| Compound | Case | Theory | Remark | Mean bond length of hafnium atoms [Å] |
|---|---|---|---|---|
| t-phase Hf0.5Zr0.5O2 (space group P42/nmc) with 12.5 cation% Ti | clamped to the polar phase's (111) plane at 0% biaxial strain, in its own lowest orientation, one quasi-random Hf14Zr14Ti4O64 cell | r2SCAN+rVV10 | the tetragonal cell is distorted, and is tetragonal only on average | 2.114 |